Computed values

compound, case, theory, remark, quadrupole coupling C_Q of ¹¹⁵In [MHz]
amorphous In-Ga oxide (In:Ga = 2:1), "In atom (bonded to 7 O at 2.13 to 2.65 Å), defect-free, quenched sample 4", r2SCAN with semicore states, "such values missed their lab check, which had only other elements; a learned potential made the glass", -149